Relaxed structures from a DFT study of W substituting for Ni at the (011) twin boundary in MnP-type NiSi

They can include metastable forms and reference structures, such as a clean host or a free molecule. Learned potentials proposed many of the starting structures, and made any amorphous part.

A slab (Ni79Si80W), relaxed in r2SCAN with the first 24 atoms held:
160
Lattice="5.111 6.4961 0 -5.111 6.4961 0 0 0 40.47" pbc="T T F"
Si -0.293 2.347 19.711
Si 0.298 5.595 19.711
Si -0.293 8.843 19.711
Si 0.298 12.091 19.711
Si -2.95 4.055 20.719
Si 2.161 4.055 20.719
Si -2.156 7.303 20.719
Si 2.955 7.303 20.719
Ni 1.278 2.13 21.662
Ni -1.276 2.772 21.68
Ni -1.273 5.379 21.662
Ni 3.838 5.378 21.662
Ni -3.829 6.02 21.68
Ni 1.282 6.02 21.68
Ni 1.278 8.627 21.662
Ni -1.276 9.268 21.68
Si -0.399 0.802 22.62
Si 0.404 4.05 22.62
Si -0.399 7.298 22.62
Si 0.404 10.546 22.62
Si -2.842 5.568 23.636
Si 2.269 5.568 23.636
Si -2.263 8.816 23.636
Si 2.848 8.816 23.636
Si 2.913 9.01 6.322
Si -2.984 5.76 6.404
Si 2.139 5.715 6.484
Si -2.149 9.079 6.53
Ni -1.248 7.07 7.115
Ni 3.827 7.052 7.179
Ni 1.291 10.329 7.222
Ni 1.276 3.81 7.333
Ni -3.787 7.69 7.258
Ni -1.366 4.486 7.38
Ni 1.37 7.681 7.426
Ni -1.317 10.963 7.552
Si -0.46 2.534 8.005
Si -0.294 8.987 8.135
Si 0.317 5.774 8.197
Si 0.388 12.312 8.214
Si -2.096 7.31 9.148
Si -2.869 4.218 9.217
Si 2.889 7.45 9.19
Si 2.233 4.274 9.29
W 1.166 2.133 9.821
Ni 3.892 5.544 10.036
Ni 1.236 8.762 9.993
Ni -1.181 5.469 10.063
Ni -1.262 9.3 10.249
Ni -1.38 2.823 10.31
Ni -3.794 6.013 10.379
Ni 1.335 6.128 10.358
Si 0.387 4.126 11.114
Si -0.343 7.403 11.133
Si 0.354 10.61 11.111
Si -0.425 0.867 11.197
Si -2.88 9.083 12.047
Si -2.174 5.813 12.095
Si 2.906 5.8 12.107
Si 2.211 9.042 12.08
Ni -3.857 7.147 12.823
Ni -1.228 3.87 12.876
Ni 1.239 7.111 12.893
Ni -1.236 10.361 12.889
Ni 1.321 4.453 13.222
Ni -1.309 7.7 13.217
Ni 1.322 10.952 13.185
Ni 3.784 7.695 13.256
Si 0.367 2.509 13.995
Si -0.36 5.754 14.007
Si 0.372 9.009 13.988
Si -0.337 12.255 13.995
Si -2.917 7.365 14.937
Si -2.198 4.114 14.952
Si 2.919 4.118 14.968
Si 2.189 7.366 14.975
Ni -1.237 2.171 15.746
Ni -3.868 5.419 15.738
Ni 1.24 5.417 15.742
Ni -1.236 8.667 15.734
Ni 1.316 2.749 16.083
Ni -1.318 5.999 16.087
Ni 3.804 6.003 16.084
Ni 1.317 9.249 16.087
Si 0.376 0.804 16.874
Si -0.367 4.051 16.873
Si 0.363 7.3 16.876
Si -0.363 10.548 16.875
Si -2.905 5.647 17.826
Si 2.209 5.649 17.824
Si -2.201 8.896 17.821
Si 2.907 8.898 17.828
Ni 1.243 3.716 18.598
Ni -1.239 6.965 18.602
Ni 3.875 6.967 18.599
Ni 1.242 10.212 18.604
Ni -1.334 4.272 18.977
Ni -3.772 7.519 18.978
Ni 1.338 7.518 18.976
Ni -1.333 10.767 18.977
Ni -1.215 4.238 24.356
Ni -3.89 7.486 24.356
Ni 1.221 7.486 24.357
Ni -1.215 10.734 24.356
Ni 1.318 3.692 24.744
Ni -1.312 6.94 24.744
Ni 3.799 6.94 24.744
Ni 1.318 10.188 24.744
Si -0.339 2.37 25.516
Si 0.346 5.619 25.516
Si -0.339 8.867 25.516
Si 0.345 12.115 25.516
Si -2.185 4.017 26.465
Si 2.925 4.018 26.465
Si -2.919 7.265 26.465
Si 2.192 7.265 26.465
Ni 1.244 2.714 27.268
Ni -1.238 5.962 27.268
Ni 3.873 5.962 27.269
Ni 1.244 9.211 27.268
Ni -1.315 2.132 27.597
Ni -3.79 5.38 27.596
Ni 1.321 5.379 27.597
Ni -1.315 8.628 27.596
Si 0.357 0.826 28.377
Si -0.351 4.074 28.377
Si 0.357 7.322 28.377
Si -0.351 10.57 28.377
Si -2.192 5.675 29.346
Si 2.919 5.675 29.346
Si -2.913 8.923 29.346
Si 2.198 8.923 29.346
Ni 1.252 4.365 30.132
Ni -1.246 7.613 30.132
Ni 3.865 7.613 30.132
Ni 1.252 10.861 30.132
Ni -1.32 3.784 30.44
Ni -3.785 7.033 30.44
Ni 1.326 7.033 30.44
Ni -1.32 10.281 30.44
Si 0.34 2.473 31.211
Si -0.333 5.72 31.211
Si 0.34 8.969 31.211
Si -0.333 12.217 31.211
Si -2.898 3.955 32.263
Si 2.212 3.955 32.263
Si -2.207 7.202 32.263
Si 2.904 7.202 32.263
Ni -1.206 2.643 32.954
Ni -3.899 5.891 32.954
Ni 1.212 5.891 32.955
Ni -1.206 9.139 32.954
Ni 1.279 2.008 33.191
Ni -1.272 5.256 33.19
Ni 3.839 5.256 33.19
Ni 1.279 8.504 33.191
Si -0.4 0.706 33.966
Si 0.406 3.954 33.967
Si -0.4 7.202 33.966
Si 0.406 10.45 33.966

A slab (Ni79Si80W), relaxed in r2SCAN with the first 24 atoms held:
160
Lattice="5.111 6.4961 0 -5.111 6.4961 0 0 0 40.47" pbc="T T F"
Si -0.293 2.347 19.711
Si 0.298 5.595 19.711
Si -0.293 8.843 19.711
Si 0.298 12.091 19.711
Si -2.95 4.055 20.719
Si 2.161 4.055 20.719
Si -2.156 7.303 20.719
Si 2.955 7.303 20.719
Ni 1.278 2.13 21.662
Ni -1.276 2.772 21.68
Ni -1.273 5.379 21.662
Ni 3.838 5.378 21.662
Ni -3.829 6.02 21.68
Ni 1.282 6.02 21.68
Ni 1.278 8.627 21.662
Ni -1.276 9.268 21.68
Si -0.399 0.802 22.62
Si 0.404 4.05 22.62
Si -0.399 7.298 22.62
Si 0.404 10.546 22.62
Si -2.842 5.568 23.636
Si 2.269 5.568 23.636
Si -2.263 8.816 23.636
Si 2.848 8.816 23.636
Si -2.956 5.709 6.501
Si 2.155 5.709 6.502
Si -2.15 8.958 6.502
Si 2.961 8.958 6.503
Ni 1.284 3.763 7.286
Ni -1.278 7.011 7.285
Ni 3.833 7.011 7.285
Ni 1.284 10.259 7.285
Ni -1.343 4.399 7.514
Ni -3.763 7.647 7.513
Ni 1.348 7.647 7.513
Ni -1.343 10.896 7.514
Si -0.347 2.462 8.21
Si 0.352 5.71 8.211
Si -0.347 8.958 8.21
Si 0.352 12.206 8.211
Si -2.885 4.224 9.261
Si 2.226 4.224 9.261
Si -2.221 7.472 9.26
Si 2.89 7.472 9.261
Ni 1.233 2.29 10.026
Ni -1.228 5.538 10.027
Ni 3.883 5.538 10.027
Ni 1.233 8.786 10.026
Ni -1.305 2.866 10.344
Ni -3.801 6.114 10.344
Ni 1.31 6.114 10.345
Ni -1.305 9.362 10.344
Si -0.355 0.929 11.129
Si 0.36 4.177 11.129
Si -0.355 7.425 11.129
Si 0.36 10.673 11.129
Si -2.197 5.817 12.093
Si 2.914 5.817 12.093
Si -2.909 9.065 12.092
Si 2.202 9.065 12.092
Ni -1.236 3.874 12.881
Ni -3.87 7.122 12.881
Ni 1.242 7.122 12.881
Ni -1.236 10.37 12.881
Ni 1.319 4.458 13.208
Ni -1.314 7.706 13.209
Ni 3.797 7.706 13.209
Ni 1.319 10.954 13.208
Si 0.365 2.514 13.998
Si -0.36 5.761 13.998
Si 0.365 9.01 13.998
Si -0.36 12.257 13.998
Si -2.194 4.12 14.962
Si 2.917 4.12 14.962
Si -2.912 7.368 14.962
Si 2.199 7.368 14.962
Ni -1.236 2.175 15.738
Ni -3.87 5.423 15.737
Ni 1.241 5.423 15.737
Ni -1.236 8.671 15.737
Ni 1.317 2.755 16.085
Ni -1.312 6.003 16.086
Ni 3.799 6.003 16.085
Ni 1.317 9.251 16.085
Si 0.368 0.808 16.877
Si -0.363 4.055 16.876
Si 0.369 7.304 16.876
Si -0.363 10.552 16.876
Si -2.904 5.649 17.825
Si 2.207 5.649 17.825
Si -2.203 8.898 17.825
Si 2.909 8.898 17.825
Ni 1.242 3.717 18.601
Ni -1.237 6.966 18.601
Ni 3.874 6.966 18.601
Ni 1.242 10.214 18.601
Ni -1.334 4.272 18.977
Ni -3.772 7.519 18.979
Ni 1.339 7.519 18.978
Ni -1.334 10.767 18.978
Ni -1.216 4.236 24.35
Ni -3.89 7.486 24.357
Ni 1.221 7.486 24.356
Ni -1.213 10.733 24.356
Ni 1.322 3.692 24.745
Ni -1.313 6.94 24.738
Ni 3.798 6.941 24.749
Ni 1.317 10.189 24.747
Si -0.335 2.372 25.51
Si 0.343 5.617 25.505
Si -0.336 8.862 25.516
Si 0.343 12.116 25.52
Si -2.19 4.003 26.461
Si 2.937 4.012 26.464
Si -2.914 7.258 26.462
Si 2.175 7.251 26.468
Ni 1.254 2.716 27.266
Ni -1.234 5.954 27.252
Ni 3.866 5.958 27.276
Ni 1.236 9.197 27.279
Ni -1.32 2.112 27.574
Ni -3.785 5.369 27.59
Ni 1.311 5.361 27.581
Ni -1.304 8.614 27.599
Si 0.377 0.823 28.345
Si -0.376 4.062 28.351
Si 0.345 7.297 28.403
Si -0.361 10.567 28.393
Si 2.886 5.654 29.34
Si -2.882 8.902 29.341
Si 2.202 8.92 29.34
Si -2.144 5.682 29.354
Ni 3.869 7.598 30.047
Ni 1.22 4.321 30.068
Ni 1.274 10.872 30.082
Ni -1.232 7.6 30.198
Ni -1.306 3.798 30.434
Ni -3.764 7.026 30.397
Ni 1.31 7.022 30.466
Ni -1.347 10.297 30.469
Si 0.305 2.439 31.193
Si 0.355 9.002 31.193
Si -0.303 12.225 31.159
Si -0.222 5.663 31.407
Si -2.885 4.034 32.237
Si 2.917 7.306 32.162
Si 2.091 3.955 32.261
Si -2.242 7.232 32.276
Ni -3.931 5.932 32.943
Ni -1.254 9.2 32.886
Ni -1.254 2.671 32.995
Ni 3.807 5.278 33.086
Ni 1.192 1.983 33.177
Ni 1.286 8.643 33.171
Ni -1.36 5.351 33.31
W 1.305 5.979 33.465
Si 0.359 10.524 33.911
Si -0.512 0.683 33.962
Si -0.515 7.441 34.047
Si 0.299 3.899 34.05
